{"compound": "reduced-density amorphous InGaZnO4 (ρ = 5.53 g cm⁻³)", "system": "O atom (bonded to 3 In and 1 Ga; 3.59 Å from the defect) at an O vacancy holding two H (charge +2; as one H on metal and a hydroxyl; the missing O was bonded to 3 In and 1 Ga; nearest metals Ga at 1.9 Å, In at 2.3 Å, In at 2.4 Å, In at 2.6 Å and In at 3.5 Å)", "method": "HSE06 on r²SCAN geometries", "remark": "such values missed their lab check; a learned potential made the glass; includes a lasting rearrangement of the glass", "¹⁷O quadrupolar coupling constant C_Q [MHz]": -2.44}